Simulation summary

Within r2SCAN on HSE06 geometries, the Ca–N complex (Ca_Zr–N_O) in baddeleyite (ZrO2) (charge +2, spin 1/2, on the O site with 3 Zr at a mean 2.09 Å, about C1 symmetry, nucleus: Zr with 7 O at 2.04 to 2.32 Å, 3.12 Å from the atom with the most spin) is found to have a quadrupolar coupling constant of ⁹¹Zr of -36.5 MHz and a ∫(ρ↑ − ρ↓) dV over the atom's Voronoi cell of 0.011 electrons.